Calculated properties

ωB97M-V//r2SCAN+rVV10 run on Si(001)-2x1:Br, neutral Pb atom on Si's site, 2.36 nm² cell (remark: r2SCAN+rVV10 missed its lab check) finished: segregation energy from the ninth to the sixth atomic layer, negative if favourable = -0.01 eV